orthorhombic MnCoPt6Ni in Fmm2, orthorhombic by r²SCAN -> cell volume per atom 14.3 Å³/atom
monoclinic Sn3In2Se3Te3 in C2/m, monoclinic by GGA-PBEsol -> cell volume per atom 28.3 Å³/atom
rhombohedral KCN in R3m, rhombohedral, at 5 gigapascals by LDA -> cell volume per atom 14.9 Å³/atom
Ba3Mg2Cu2Bi4 in P-3m1, +2% biaxial strain in the (0001) plane by GGA-PBEsol -> cell volume per atom 31.9 Å³/atom
monoclinic Hf2Te3SCl4 in Cm, monoclinic by r²SCAN+D3(BJ) -> cell volume per atom 27.1 Å³/atom
rhombohedral KNaBeGeCl6 in R3, rhombohedral by r²SCAN -> cell volume per atom 28.0 Å³/atom
cubic Ba2CdSeO6 in Fm-3m, cubic by PBEsol+D3(BJ) -> cell volume per atom 13.3 Å³/atom
ZnGaSnBi3 in Imm2 by LDA -> cell volume per atom 33.0 Å³/atom